| compound | space group | functional | formation enthalpy [eV atom⁻¹] |
|---|---|---|---|
| ThP₃ | P6₃/mmc, hexagonal | r2SCAN | -0.74 |
| Ba(SeH)₂ | P2₁2₁2₁, orthorhombic | r²SCAN+rVV10 | -0.96 |
| TiNbB4 | Pmmm | r2SCAN | -0.95 |
| Na₂TlAgF₆ | R3, rhombohedral | r2SCAN | -2.23 |